First-principles data

second transition state in the aqueous cleavage of the Ti-N bond of Ti(OOH)(OH)2-NHTi(OH)3 (a cluster model of titanium nitride in peroxide) by F⁻, 3 further explicit waters, etchant at 1 mol/L, a path on which the metal first binds the new group; at this point: Ti-N breaks; ωB97M-V/SMD//B3LYP-D4; Ti-N WBO (bond to leaving group): 0.07; intrinsic atomic orbital partial charge on the central titanium atom: 1.41 e; IAO partial charge of the leaving nitrogen atom: -0.90 e